Simulation summary

When tetragonal intermetallic Mn₃PdNi₄ (space group I4/mmm) is calculated with PBEsol+DMFT, the largest lasting moment of a d shell in the paramagnet is 3.633 μB and the largest instantaneous moment of a d shell is 3.770 μB.
We ran PBEsol on InGa5P2As4 (space group Pm) (+1.2% biaxial strain in the (001) plane) and found that its calculated band gap is 0.38 eV.